Task: estimate the r²SCAN result for ordered In$_{0.25}$Ga$_{0.75}$ (Cmcm, orthorhombic).
Answer: per-atom electron population of the occupied Ga(4p) states 1.9 and Ga 4p-band center vs. E$_F$ (occupied states) -3.99 eV

Task: estimate the r²SCAN result for Y4InSnN (Cmcm).
Answer: per-atom electron population of the occupied Y(4d) states 1.8, Y 4d-band center vs. E$_F$ (occupied states) -2.39 eV, per-atom electron population of the occupied In(5s) states 1.2, In 5s-band center vs. E$_F$ (occupied states) -5.75 eV, per-atom electron population of the occupied In(5p) states 2.7 and In 5p-band center vs. E$_F$ (occupied states) -1.46 eV